Within TASK on r2SCAN geometries, MgZnO2 (Pmc21) with F on 1.56% of the O sites (6.6×10²⁰ cm⁻³) (ordered alloy, periodic array of neutral dopants, site beside 2 Mg and 2 Zn, at the undoped r2SCAN lattice, site symmetry m, no spin-orbit coupling) (remark: the same calculation in HSE06 missed its lab check; another form is close in energy, and other methods may prefer it) is found to have a Fermi energy referenced to the VBM of 4.362 eV, a doping-induced increase in optical bandgap of 0.589 eV, an electron Drude effective mass of 0.465 m0 and a Drude plasma frequency of 1.40 eV.

Within LAK on r2SCAN geometries, CdS:Br (wurtzite, P6₃mc) with Br replacing 2.78% of the S atoms (5.5×10²⁰ cm⁻³) (periodically arranged neutral impurities, cell dimensions from r2SCAN+rVV10 for the undoped crystal, no spin-orbit interaction) (remark: the same calculation in HSE06 missed its lab check) is found to have a Fermi energy referenced to the VBM of 2.866 eV, a doping-induced increase in optical bandgap of 1.003 eV, an electron Drude effective mass of 0.385 m0 and a Drude plasma frequency of 1.41 eV.

scandium-doped P6₃mc ZnO with 1.39% substitution on the zinc sublattice (5.9×10²⁰ dopant atoms/cm³) (periodic neutral impurities, r2SCAN lattice of the undoped host, spin-orbit coupling neglected) was studied in TASK on r2SCAN geometries (remark: the same calculation in HSE06 missed its lab check), where its Fermi energy referenced to the VBM equals 2.857 eV, its doping-induced increase in optical bandgap equals 0.883 eV, its electron Drude effective mass equals 0.401 m0 and its Drude plasma frequency equals 1.42 eV.

Within r2SCAN, CdS:Br (wurtzite, P6₃mc) with Br replacing 1.39% of the S atoms (2.8×10²⁰ cm⁻³) (periodically arranged neutral impurities, cell dimensions from r2SCAN+rVV10 for the undoped crystal, no spin-orbit interaction) (remark: the same calculation in HSE06 missed its lab check) is found to have a Fermi energy referenced to the VBM of 2.324 eV, a doping-induced increase in optical bandgap of 0.755 eV, an electron Drude effective mass of 0.306 m0 and a Drude plasma frequency of 1.12 eV.

Within HSE06 on r2SCAN geometries, F-43m BAs containing 5.7×10²⁰ cm⁻³ of Se_As defects (1.56% of As sites) (periodic neutral impurities, r2SCAN lattice of the undoped host, spin-orbit coupling neglected) (remark: this method missed its lab check) is found to have a Fermi energy referenced to the VBM of 1.966 eV, an electron Drude effective mass of 0.336 m0 and a Drude plasma frequency of 1.53 eV.

yttrium-doped P6₃mc ZnO with 1.39% substitution on the zinc sublattice (5.9×10²⁰ dopant atoms/cm³) (periodic neutral impurities, r2SCAN lattice of the undoped host, spin-orbit coupling neglected) was studied in LAK on r2SCAN geometries (remark: the same calculation in HSE06 missed its lab check), where its Fermi energy referenced to the VBM equals 2.316 eV, its doping-induced increase in optical bandgap equals 0.941 eV, its electron Drude effective mass equals 0.401 m0 and its Drude plasma frequency equals 1.42 eV.

Within LAK on r2SCAN geometries, MgZnO2 (Pmc21) with H on 3.12% of the O sites (1.3×10²¹ cm⁻³) (ordered alloy, periodic array of neutral dopants, site beside 2 Mg and 2 Zn, at the undoped r2SCAN lattice, site symmetry m, no spin-orbit coupling) (remark: the same calculation in HSE06 missed its lab check; another form is close in energy, and other methods may prefer it; the Fermi level is uncertain) is found to have a Fermi energy referenced to the VBM of 3.857 eV and a doping-induced increase in optical bandgap of 1.014 eV.

selenium-doped P6₃mc InN with 1.39% substitution on the nitrogen sublattice (4.5×10²⁰ dopant atoms/cm³) (periodic neutral impurities, r2SCAN lattice of the undoped host, spin-orbit coupling neglected) was studied in r2SCAN (remark: the same calculation in HSE06 missed its lab check), where its Fermi energy referenced to the VBM equals 1.328 eV, its doping-induced increase in optical bandgap equals 1.364 eV, its electron Drude effective mass equals 0.334 m0 and its Drude plasma frequency equals 1.36 eV.

Within TASK on r2SCAN geometries, H-substituted cubic SrTiO3 (Pm-3m) ([H] = 2.1×10²¹ cm⁻³, 4.17% of O sites) (periodic neutral impurities, r2SCAN lattice of the undoped host, spin-orbit coupling neglected) (remark: the same calculation in HSE06 missed its lab check) is found to have a Fermi energy referenced to the VBM of 3.181 eV, an electron Drude effective mass of 1.01 m0 and a Drude plasma frequency of 1.69 eV.

Within TASK on r2SCAN geometries, MgZnO2 (Pmc21) with Ga replacing 12.5% of the Mg atoms, i.e. 2.6×10²¹ Ga atoms per cm³ (chemically ordered alloy, periodic neutral impurities, r2SCAN lattice of the undoped host, spin-orbit coupling neglected) (remark: the same calculation in HSE06 missed its lab check) is found to have a Fermi energy referenced to the VBM of 4.875 eV, a doping-induced increase in optical bandgap of 1.123 eV, an electron Drude effective mass of 0.602 m0 and a Drude plasma frequency of 2.46 eV.

Zn2SnO4 (P4122) with F on 3.12% of the O sites (1.5×10²¹ cm⁻³) (periodic array of neutral dopants, site beside 3 Zn and 1 Sn, at the undoped r2SCAN lattice, site symmetry 1, no spin-orbit coupling) was studied in r2SCAN (remark: the same calculation in HSE06 missed its lab check; another form is close in energy, and other methods may prefer it), where its Fermi energy referenced to the VBM equals 3.297 eV, its doping-induced increase in optical bandgap equals 1.285 eV, its electron Drude effective mass equals 0.477 m0 and its Drude plasma frequency equals 2.11 eV.

Within r2SCAN, F-43m AlP containing 3.8×10²⁰ cm⁻³ of S_P defects (1.56% of P sites) (periodic neutral impurities, r2SCAN lattice of the undoped host, spin-orbit coupling neglected) (remark: the same calculation in HSE06 missed its lab check) is found to have a Fermi energy referenced to the VBM of 2.155 eV, an electron Drude effective mass of 0.387 m0 and a Drude plasma frequency of 1.16 eV.

Within LAK on r2SCAN geometries, F-43m CdTe containing 4.5×10²⁰ cm⁻³ of Cl_Te defects (3.12% of Te sites) (periodically arranged neutral impurities, cell dimensions from r2SCAN+rVV10 for the undoped crystal, no spin-orbit interaction) (remark: the same calculation in HSE06 missed its lab check; the Fermi level is uncertain; the sampled k-points may miss some valleys) is found to have a Fermi energy referenced to the VBM of 2.212 eV and a doping-induced increase in optical bandgap of 0.914 eV.

Within TASK on r2SCAN geometries, F-43m AlP with [S_P] = 1.5×10²¹ cm⁻³ (6.25% of P sites) (periodic neutral impurities, r2SCAN lattice of the undoped host, spin-orbit coupling neglected) (remark: the same calculation in HSE06 missed its lab check) is found to have a Fermi energy referenced to the VBM of 3.034 eV, an electron Drude effective mass of 0.425 m0 and a Drude plasma frequency of 2.22 eV.

Within r2SCAN, sulfur-doped P6₃mc InN with 2.78% substitution on the nitrogen sublattice (8.9×10²⁰ dopant atoms/cm³) (periodic neutral impurities, r2SCAN lattice of the undoped host, spin-orbit coupling neglected) (remark: the same calculation in HSE06 missed its lab check) is found to have a Fermi energy referenced to the VBM of 1.665 eV, a doping-induced increase in optical bandgap of 1.756 eV, an electron Drude effective mass of 0.426 m0 and a Drude plasma frequency of 1.70 eV.

ZnTe (F-43m) with Cl on 1.56% of the Te sites (2.8×10²⁰ cm⁻³) (periodic array of neutral dopants, at the undoped r2SCAN+rVV10 lattice, no spin-orbit coupling) was studied in LAK on r2SCAN geometries (remark: the same calculation in HSE06 missed its lab check; the band is ill-defined at some k-points; the Fermi level is uncertain; the sampled k-points may miss some valleys), where its Fermi energy referenced to the VBM equals 2.516 eV and its doping-induced increase in optical bandgap equals 0.421 eV.

β-Ga2O3 (C2/m) with substitutional Ta_Ga at a concentration of 3.2×10²¹ cm⁻³ (8.33% of Ga sites) (r2SCAN cell dimensions of the dopant-free crystal, periodic neutral dopants on 6-coordinate sites with O ligands, local point group m, spin-orbit effects excluded) was studied in TASK on r2SCAN geometries (remark: the same calculation in HSE06 missed its lab check; dopant states pin the Fermi level, so the carrier count is an estimate), where its Fermi energy referenced to the VBM equals 5.391 eV, its doping-induced increase in optical bandgap equals 1.343 eV, its electron Drude effective mass equals 0.493 m0 and its Drude plasma frequency equals 1.88 eV.

In2O3 (Ia-3) with Se on 3.12% of the In sites (9.5×10²⁰ cm⁻³) (periodic array of neutral dopants, site beside 6 O, at the undoped r2SCAN lattice, site symmetry 1, no spin-orbit coupling) was studied in HSE06 on r2SCAN geometries (remark: this method missed its lab check; another form is close in energy, and other methods may prefer it), where its Fermi energy referenced to the VBM equals 3.751 eV, its doping-induced increase in optical bandgap equals 1.176 eV, its electron Drude effective mass equals 0.389 m0 and its Drude plasma frequency equals 1.84 eV.

Within HSE06 on r2SCAN geometries, InAlP2 (P-4m2) containing 1.4×10²¹ Si atoms/cm³ in place of 12.5% of the In atoms (chemically ordered alloy, periodic neutral impurities, r2SCAN lattice of the undoped host, spin-orbit coupling neglected) (remark: this method missed its lab check; the Fermi level is uncertain; the sampled k-points may miss some valleys) is found to have a Fermi energy referenced to the VBM of 2.556 eV.

cubic diamond (Fd-3m) with 0.781% substitution of C by As (dopant density 1.4×10²¹ cm⁻³) (periodic neutral impurities, r2SCAN lattice of the undoped host, spin-orbit coupling neglected) was studied in TASK on r2SCAN geometries (remark: the same calculation in HSE06 missed its lab check), where its Fermi energy referenced to the VBM equals 4.471 eV, its electron Drude effective mass equals 0.386 m0 and its Drude plasma frequency equals 2.23 eV.

Within r2SCAN, rutile GeO2 (P42/mnm) with a 4.17% Sb fraction on the Ge sublattice (1.5×10²¹ cm⁻³) (periodic neutral impurities, r2SCAN lattice of the undoped host, spin-orbit coupling neglected) (remark: the same calculation in HSE06 missed its lab check; the Fermi level is uncertain) is found to have a Fermi energy referenced to the VBM of 3.677 eV and a doping-induced increase in optical bandgap of 1.460 eV.

substitutionally Sb-doped Zn2SnO4 (P4122) (6.25% of Zn sites, 1.5×10²¹ cm⁻³) (charge-neutral periodic doping, site bonded to 4 oxygen atoms, cell fixed to the undoped r2SCAN lattice, dopant site symmetry 2, no spin-orbit interaction) was studied in r2SCAN (remark: the same calculation in HSE06 missed its lab check; the Fermi level is uncertain), where its Fermi energy referenced to the VBM equals 3.490 eV and its doping-induced increase in optical bandgap equals 1.478 eV.

Si-substituted InAlP2 (P-4m2, 6.25% of Al atoms replaced, dopant density 6.8×10²⁰ cm⁻³) (chemically ordered alloy, periodic neutral impurities, r2SCAN lattice of the undoped host, spin-orbit coupling neglected) was studied in LAK on r2SCAN geometries (remark: the same calculation in HSE06 missed its lab check; the sampled k-points may miss some valleys), where its Fermi energy referenced to the VBM equals 2.480 eV, its electron Drude effective mass equals 0.545 m0 and its Drude plasma frequency equals 1.31 eV.